Calculated properties

crystal; case; theory; remark; harmonic frequency [1/cm]
α-quartz SiO₂(101̄0) with 7.6 vicinal SiOH/nm²; band of the O-H stretch of OH bonded to Si (one mode per cell) at the reacting site after the step O-H* + HfCl4 → O-HfCl3* + HCl, simulation cell of 1.3 nm²; rev-vdW-DF2; "such values missed their lab check in r2SCAN+rVV10; the product may have lower forms"; 3661